Computed values

When O at an interstitial site complexed with B on the C site (O(i)–B(C)) in 4H-SiC (space group P63mc) (4H polytype, charge +1, on the C site with 4 Si at 1.89 Å, atom: O with 1 B at 1.38 Å and 2 Si at 1.75 to 1.76 Å, part of the defect) is calculated with r2SCAN ΔSCF (remark: such values missed their lab check), the core-level O 1s binding-energy shift (relative to O on C's site at charge +2) is -0.68 eV, the initial-state part of the O 1s shift (relative to O on C's site at charge +2) is -1.67 eV and the final-state (screening) part of the O 1s shift (relative to O on C's site at charge +2) is 0.99 eV.